According to HSE06, Al6IrPt4Rh (space group I4/mmm) has an elastic constant C33 of 203.9 GPa, an elastic constant C44 of 90.31 GPa, a Poisson's ratio (Hill average) of 0.330, a longitudinal speed of sound in a polycrystal of 4.809 km/s, a transverse speed of sound in a polycrystal of 2.420 km/s and an elastic Debye temperature of 334.3 K. At the r2SCAN level, Al5As3GaN3 (space group P3m1) shows a density of 4.096 g/cm³, a mean distance to the nearest neighbour of 2.061 Å, a lattice constant a of 3.554 Å, a lattice constant c of 17.47 Å and a mean distance from the As site to its 4 nearest neighbours of 2.348 Å. According to HSE06, CaIrNiSi2 (space group I-4m2) has a calculated band gap of 0.00 eV. At the LDA level, Ca2LaY (space group P4mm) shows a density of states within about 0.2 eV of the Fermi level of 1.264 states/eV per atom and a mean Fermi velocity of 1.966 10⁵ m/s. Experiment gives GaP0.2As0.8 (alloy, F-43m) a band gap of 1.67 eV (polycrystal, 1e+17 carriers per cm³, 300 K, direct, electroreflectance). According to PBEsol+D3(BJ), As4Ga5P (space group I-4m2) (in the In5PAs4 lattice) has a calculated band gap of 0.00 eV. According to HSE03, Al3InN4 (space group P3m1) (under 8 GPa pressure) has a calculated smallest direct gap of 2.447 eV. At the HISS level, Cl2Cs2F4Ti (space group C2/m) (under 3 GPa pressure) shows a lowest optical phonon at the zone centre (negative if imaginary) of 45.34 cm⁻¹. According to SCAN, CaGaLuSi (space group Amm2) (in the CaLaGaSi lattice) has a density of states within about 0.2 eV of the Fermi level of 0.611 states/eV per atom. At the SevenNet-0 (machine-learned potential) level, AgAl2ClO3 (space group Cm) shows a lowest optical phonon at the zone centre (negative if imaginary) of -33.14 cm⁻¹. At the PET-OMAD-S+D3(BJ) (machine-learned potential) level, Ba2Cd2Cu2S5 (space group C2/m) ([001] axis strained by +2%, remaining dimensions unchanged) shows an energy relative to the unstrained cell of 2.210 meV/atom and a uniaxial stress, positive in tension of 1.611 GPa. According to PBEsol, In2NNi6 (space group Fm-3m) has a bulk modulus of 180 GPa. At the r2SCAN level, Al2MoW (space group Pm) shows a volume of 15.1 Å³/atom. According to HSE06, Co3Si (space group Pm-3m) (remark: without LO-TO splitting) has a highest zone-center phonon frequency of 314 cm-1. According to LDA, Cd5SSe4 (space group R3m) has a hole mass (harmonic mean over directions) of 0.167 m_e, a shear modulus (Hill average) of 15.98 GPa, a Young's modulus (Hill average) of 44.17 GPa, an elastic constant C11 of 88.82 GPa and an elastic constant C12 of 51.30 GPa. According to PBEsol, As2BaIr2 (space group I4/mmm) (remark: without LO-TO splitting) has a highest zone-center phonon frequency of 262 cm-1. At the r2SCAN level, Pb8S3SeTe4 (space group R-3m) (remark: without LO-TO splitting) shows a highest zone-center phonon frequency of 161 cm-1.